Calculated properties

aqueous [Ni(C2H4NO2)3]⁻, octahedral, triplet, ligand bound by 3 amine N and 3 carboxyl O; ligand, in any protonation state: glycinate by B3LYP-D4/C-PCM with no outer waters → N-H bond distance (most positive H) 1.021 angstrom, zero-point energy correction 553.5 kJ/mol, CN of Ni 6
[Hg(C2H8N2)2]2+ (solvent: water), roughly tetrahedral, singlet, ligand bound by 4 amine N; ligand, in any protonation state: ethylenediamine by B3LYP-D4/C-PCM with no outer waters → N-H bond distance (most positive H) 1.022 angstrom, zero-point energy correction 601.0 kJ/mol, CN of Hg 4